Simulation summary

Within MACE-MPA-0 (machine-learned potential), neutral V_{Ca} in Ca4Sb2S (I-42d) (supercell size: 28 atoms, reference: pure elements) is found to have a defect formation energy of 2.04 eV.
Within rev-vdW-DF2, MoVSeTe3 (C2/m) (remark: doubtful: it includes the strain energy of another functional's geometry) is found to have an energy of formation of -0.34 eV/atom.